Simulation summary

Calculations on the bond scission of adsorbed CH3N(CH3)CH2CHN(CH3)CH3 that gives CH3N(CH3)CH2CH* and N(CH3)2* on the Al-terminated (100) surface of NiAl with rev-vdW-DF2 yield a N-C distance in the transition state (breaking bond) of 2.26 Å, a magnitude of the transition state's imaginary frequency (rigid slab) of 288 cm-1, a net Bader charge on the adsorbate in the transition state of -1.50 e and a zero-point correction to the forward barrier of -0.15 eV.